Simulation summary

Formula, Symmetry, Theory, Result
Pd6AgYO8, Pm-3, r2SCAN meta-GGA, colour CIELAB (L*) 66; colour CIELAB (a*) 6; colour CIELAB (b*) 1; colour CIELAB (C*) 6
PtRhNb6, Pm-3, r2SCAN meta-GGA, formation energy -0.4 eV/atom
Ag2CaSiTe4, I222, r²SCAN+rVV10, resistivity times mean free path along worst axis 916 ×10⁻¹⁶ Ω m²
SnFe3Sc2, P63/mmc, r2SCAN meta-GGA, "electrons per atom (filled shells, Sc 3d) 1.9; band centre from the Fermi level (filled shells, Sc 3d) -1.68 eV; electrons per atom (filled shells, Fe 3d) 6.8; band centre from the Fermi level (filled shells, Fe 3d) -2.35 eV; electrons per atom (filled shells, Sn 5s) 1.4; band centre from the Fermi level (filled shells, Sn 5s) -8.33 eV"